DFT results

Zn3CoMnBe3 (space group P-4m2), shear strain of +1.5% between the [110] and [001] directions by DFT-LDA → mean distance to the nearest neighbour 2.369 Å, shortest distance from Be to its first shell of neighbours 2.332 Å, longest distance from Be to its first shell of neighbours 2.512 Å
2H β-gallium(II) selenide, +2.4% biaxial (0001) strain at constant perpendicular cell length by PBE+D3(BJ) → mean distance to the nearest neighbour 2.485 Å, shortest distance from Ga to its first shell of neighbours 2.460 Å, longest distance from Ga to its first shell of neighbours 2.510 Å
CoFeMo4B4 (space group P4/m), +2% biaxial (110) strain at constant perpendicular cell length by GGA-PBE → mean distance to the nearest neighbour 2.141 Å, shortest distance from Co to its first shell of neighbours 2.292 Å, longest distance from Co to its first shell of neighbours 2.321 Å
ReSeTe, isolated sheet by GGA-PBE → mean distance to the nearest neighbour 2.591 Å, height between the outermost atoms 3.197 Å, lattice constant a 3.583 Å, mean distance from the Re site to its 6 nearest neighbours 2.616 Å
NbScBa2O6 (space group Pmm2), +2.4% biaxial (010) strain at constant perpendicular cell length by GGA-PBEsol → mean distance to the nearest neighbour 2.155 Å, longest distance from O to its first shell of neighbours 2.196 Å
sphalerite-type cadmium selenide, +2% biaxial (001) strain at constant perpendicular cell length by GGA-PBEsol → mean distance to the nearest neighbour 2.672 Å, shortest distance from Se to its first shell of neighbours 2.672 Å, longest distance from Se to its first shell of neighbours 2.672 Å
GaSbBr6, isolated sheet, strained +3% along both in-plane axes by GGA-PBE → mean distance to the nearest neighbour 2.629 Å, height between the outermost atoms 3.032 Å, shortest distance from Br to its first shell of neighbours 2.595 Å, longest distance from Br to its first shell of neighbours 2.867 Å
Al2Cu3Ni3 (space group R-3m), constrained to the Ni3Cu3Sn2 lattice by GGA-PBE → mean distance to the nearest neighbour 2.591 Å, mean distance from the Al site to its 14 nearest neighbours 2.789 Å
C14 Laves phase Fe2Nb (space group P63/mmc), -4.5% biaxial (0001) strain at constant perpendicular cell length by GGA-PBEsol → mean distance to the nearest neighbour 2.378 Å, shortest distance from Fe to its first shell of neighbours 2.205 Å, longest distance from Fe to its first shell of neighbours 2.350 Å
NiPdPtFe (space group Pmmm), +2.4% biaxial (010) strain at constant perpendicular cell length by GGA-PBE → mean distance to the nearest neighbour 2.687 Å, shortest distance from Pt to its first shell of neighbours 2.687 Å, longest distance from Pt to its first shell of neighbours 2.761 Å
Ga5Al3Se8 (space group P3m1), +2% biaxial strain in the (0001) plane, other dimensions held by r²SCAN+D3(BJ) → mean distance to the nearest neighbour 2.470 Å, shortest distance from Al to its first shell of neighbours 2.462 Å, longest distance from Al to its first shell of neighbours 2.487 Å
BiYTe2 (space group P3m1), shear strain of +3.6% between the [1-100] and [0001] directions by PBE+D3(BJ) → mean distance to the nearest neighbour 3.032 Å, shortest distance from Te to its first shell of neighbours 2.961 Å, longest distance from Te to its first shell of neighbours 3.365 Å
GaFe3 (space group P63/mmc), constrained to the Ru3Ga lattice by GGA-PBE → mean distance to the nearest neighbour 2.582 Å, mean distance from the Fe site to its 12 nearest neighbours 2.698 Å
TlYOSe (space group Pmm2), +1.6% biaxial (010) strain at constant perpendicular cell length by GGA-PBE → mean distance to the nearest neighbour 2.528 Å
Co3Fe (space group Cmmm), +2.25% [001] uniaxial strain, lateral dimensions fixed by GGA-PBEsol → mean distance to the nearest neighbour 2.476 Å, shortest distance from Fe to its first shell of neighbours 2.476 Å, longest distance from Fe to its first shell of neighbours 2.537 Å
Hf5O4N (space group R-3m), constrained to the Hf5C4N lattice by r²SCAN → mean distance to the nearest neighbour 2.269 Å, mean distance from the O site to its 6 nearest neighbours 2.330 Å
NiPtTi2Si2 (space group P21/m), shear strain of +3.38% between the [100] and [010] directions by GGA-PBEsol → mean distance to the nearest neighbour 2.389 Å, shortest distance from Pt to its first shell of neighbours 2.415 Å, longest distance from Pt to its first shell of neighbours 2.944 Å
GeSc2Se2Te2 (space group R3m), +3% biaxial strain in the (0001) plane, other dimensions held by rVV10 → mean distance to the nearest neighbour 2.809 Å, shortest distance from Ge to its first shell of neighbours 2.815 Å, longest distance from Ge to its first shell of neighbours 2.815 Å
VO2Br (space group P4/mmm), constrained to the TaO2Br lattice by GGA-PBE → mean distance to the nearest neighbour 2.123 Å, mean distance from the V site to its 4 nearest neighbours 1.946 Å
Ni2Co5Fe7 (space group Cmmm), shear strain of +2.25% between the [100] and [001] directions by GGA-PBE → mean distance to the nearest neighbour 2.440 Å, shortest distance from Ni to its first shell of neighbours 2.441 Å, longest distance from Ni to its first shell of neighbours 2.493 Å
Sn2RbAs3O12 (space group R-3), constrained to the RbSn2P3O12 lattice by r²SCAN → mean distance to the nearest neighbour 1.782 Å, mean distance from the As site to its 4 nearest neighbours 1.682 Å
In4SeS3 (space group P-3m1), +2% biaxial strain in the (0001) plane, other dimensions held by r²SCAN+D3(BJ) → mean distance to the nearest neighbour 2.573 Å, shortest distance from S to its first shell of neighbours 2.551 Å, longest distance from S to its first shell of neighbours 2.551 Å
Cd2SSe (space group P-4m2), +3% biaxial strain in the (110) plane, other dimensions held by GGA-PBE → mean distance to the nearest neighbour 2.669 Å, shortest distance from S to its first shell of neighbours 2.634 Å, longest distance from S to its first shell of neighbours 2.637 Å
NbZr3Hf2N6 (space group P3m1), shear strain of +2.4% between the [1-100] and [0001] directions by GGA-PBEsol → mean distance to the nearest neighbour 2.221 Å, shortest distance from Hf to its first shell of neighbours 2.204 Å, longest distance from Hf to its first shell of neighbours 2.323 Å